Computed values

Ca2Mn2Ge2C in C2/m by r²SCAN (remark: doubtful: the run may have ended in a false, metastable or unconverged electronic or spin state) => average distance from the Mn site to its first coordination shell 1.841 angstrom
Ga4NP3 in P3m1 by r²SCAN => theoretical density 4.458 g/cm³, mean nearest-neighbour distance 2.203 angstrom, cell parameter a 3.696 angstrom, c lattice constant 12.14 angstrom, average distance from the Ga site to its first coordination shell 2.262 angstrom
Ni3Sn in P63/mmc, +2.4% uniaxial strain along [1-100] by BEEF-vdW => electronic density of states near the Fermi level (within about 0.2 eV) 0.657 states/eV per atom, energy difference ΔE with respect to the unstrained lattice 4.244 meV per atom, σ (uniaxial, tension positive) 4.212 GPa
ScIn2AlN4 in R3m, +2% biaxial strain in the (0001) plane, other dimensions held by r²SCAN => energy difference ΔE with respect to the unstrained lattice 13.58 meV per atom, ⟨σ_∥⟩ (tension positive) 9.656 GPa
Ag2AlGaSSe3 in P1 by HSE06 => atomic volume 24 Å³/atom
Hg4Se3Te in R3m by r²SCAN (remark: without LO-TO splitting) => highest-frequency Γ mode without LO–TO splitting 171 cm⁻¹
Lu2O6PdZn in R-3 by BEEF-vdW => orientationally averaged effective hole mass (harmonic average) 1.782 m_0, max. Γ phonon freq. (computed cell) 575.7 cm⁻¹
NNb in I4_1md, +1.2% biaxial strain in the (001) plane by PBEsol (remark: doubtful) => static dielectric constant κ 29